First-principles data

RbUI₆ [R3̄] | DFT-HSE06 | computed least direct gap: 1.87 eV | computed band gap with spin-orbit coupling: 1.76 eV
Y₂Co₂O₇ [Fd3̄m] | DFT-r2SCAN | computed least direct gap: 0.74 eV